At the HSE level, O on N's site next to Si on B's site in h-BN (P63/mmc) (at the measured lattice, charge -1, spin 1/2, about C1 symmetry, nucleus: B with 3 N at 1.42 to 1.46 Å, 2.58 Å from the atom with the most spin) (remark: this charge is never the stable one) shows a quadrupole coupling eQVzz/h of ¹¹B of 3.71 MHz, a field-gradient asymmetry η of 0.11, a net spin on the atom (in its Voronoi cell) of 0.009 electrons, a net s spin on the atom (in its PAW sphere) of 0.001 electrons and a net p spin on the atom (in its PAW sphere) of 0.002 electrons.

According to HSE, B on C's site next to Cl on C's site in 4H-SiC (P63mc) (4H polytype, charge +1, spin 1/2, on the hexagonal site of C and the quasi-cubic site of C, about Cs symmetry, nucleus: B with 4 Si at 1.85 to 1.94 Å, part of the defect, 5.39 Å from the atom with the most spin) has a quadrupole coupling eQVzz/h of ¹¹B of -0.44 MHz, a field-gradient asymmetry η of 0.16 and a net spin on the atom (in its Voronoi cell) of 0.001 electrons.

According to HSE, an interstitial hydrogen atom complexed with a boron substitutional on aluminum (Hᵢ–B_Al) in AlN (aluminum nitride) (charge 0, spin 1/2, about Cs symmetry, nucleus: B with 3 N at 1.60 Å and 2 Al at 2.45 to 2.46 Å, part of the defect and with the most spin) (remark: this charge is never the stable one) has a quadrupole coupling eQVzz/h of ¹¹B of -0.27 MHz, a field-gradient asymmetry η of 0.27, a net spin on the atom (in its Voronoi cell) of 0.491 electrons, a net s spin on the atom (in its PAW sphere) of 0.035 electrons and a net p spin on the atom (in its PAW sphere) of 0.261 electrons.

According to HSE, B on Ge's site next to S on Ge's site in diamond-cubic Ge (Fd-3m) (at the measured lattice, charge 0, spin 1/2, about Cs symmetry, nucleus: B with 1 S at 2.01 Å and 3 Ge at 2.13 to 2.18 Å, part of the defect, 4.16 Å from the atom with the most spin) has a quadrupole coupling eQVzz/h of ¹¹B of 1.13 MHz, a field-gradient asymmetry η of 0.10, a net spin on the atom (in its Voronoi cell) of 0.013 electrons and a net p spin on the atom (in its PAW sphere) of 0.004 electrons.